Calculated properties

We ran rev-vdW-DF2 on the band of the Hf-O stretch of OH bonded to Hf (the higher in wavenumber of 2 such; one mode per cell) at the reacting site after the step O-H* + O-Hf(OH)3* → (O)2Hf(OH)2* + H2O (earlier: HfCl4 binds at O-H and loses Cl as HCl, then H2O replaces the grafted group's Cl with OH, releasing HCl (three times)) on amorphous SiO$_2$ with a surface OH density of 4.1 nm⁻² (1.5 nm² supercell) (remark: such values missed their lab check in r2SCAN+rVV10; one small patch, and a learned potential made the glass; the product may have lower forms) and found that its harmonic vibrational wavenumber ν̃ is 703 cm-1.
We ran r²SCAN on a Bi$_{Ge}$-N$_{Ge}$ pair in diamond-cubic germanium (at the measured lattice, charge 0, C3v symmetry, local vibrational mode: the only one, 2-fold degenerate) and found that its ω$_{harm}$ is 549 cm-1, its harmonic vibrational frequency (64-site supercell, single k-point) is 564 cm-1 and its harmonic wavenumber after ¹⁴N → ¹⁵N isotopic substitution at the defect N atom is 532 cm-1.
We ran PBEsol at r2SCAN's lattice on a P$_{N}$-P$_{N}$ pair in hexagonal gallium mononitride (charge 0, Cs symmetry, local vibrational mode: the highest of 4, mainly a stretch of Ga-P, in a phonon gap) (remark: its lab check passed, but had no case like this) and found that its ω$_{harm}$ is 480 cm-1.
When Mg on Si's site next to vanadium (V, which isn't a vacancy) on Si's site in 4H-SiC (P63mc) (4H polytype, charge -2, C1 symmetry, local vibrational mode: the highest of 4, mostly of atoms other than the defect's Mg, in a phonon gap) is calculated with HSE06 at r2SCAN's lattice (remark: its lab check passed, but had no case like this), the ω$_{harm}$ is 707 cm-1.
We ran rev-vdW-DF2 on the band of the skeletal bend at N bonded to two C and two Ru (mixed with the antisymmetric Ru-N stretch of N bonded to two C and two Ru; the lower in wavenumber of 2 such; one mode per cell) at the reacting site after the step SiMe3(NMe2) → SiMe3* + NMe2* on p(2×2)-O on Ru(0001) at a quarter monolayer in hcp hollows (1.0 nm² supercell) (remark: such values missed their lab check in r2SCAN+rVV10; the product may have lower forms) and found that its harmonic vibrational wavenumber ν̃ is 423 cm-1.
When the band of the symmetric N-H stretch of weakly hydrogen-bonded NH2 bonded to Si (one mode per cell) at the reacting site before the step N-H* + SiMe3(NMe2) → N-SiMe3* + HNMe2 on amorphous Si$_3$N$_4$ with 4.3 NH$_2$/nm² and 4.3 NH/nm² (1.2 nm² supercell) is calculated with rev-vdW-DF2 (remark: such values missed their lab check in r2SCAN+rVV10; one small patch, and a learned potential made the glass), the harmonic vibrational wavenumber ν̃ is 3337 cm-1.
When the band of the bend of CH bonded to two C and two Co (mixed with the bend of NH bonded to C and two Co; bend of CH bonded to two C; the higher in wavenumber of 2 such; one mode per cell) at the reacting site after the step aniline → NHPh* + H* (aniline dissociates at a bond to H) on clean Co(0001) (0.8 nm² supercell) is calculated with GGA-PBEsol (remark: such values missed their lab check in r2SCAN+rVV10; the product may have lower forms), the harmonic vibrational wavenumber ν̃ is 1210 cm-1.
When the band of the rock of CH3 bonded to Ge (2 modes per cell) at the reacting site before the step CH3* + H* → CH4(g) (at two bonded surface atoms (Ge-CH3 and Ge-H)) on otherwise H-terminated Si(110) (1.3 nm² supercell) is calculated with rev-vdW-DF2, the mean harmonic wavenumber weighted by IR intensity is 770 cm-1.